Computed values

Task: estimate the DFT (LDA) result for Sn8Ge4PbSi3 (Pm) (remark: doubtful: it includes the strain energy of another functional's geometry).
Answer: alloy formation enthalpy from the R-3m parent compounds Sn2GeSi and Sn2GePb -4.798 meV per atom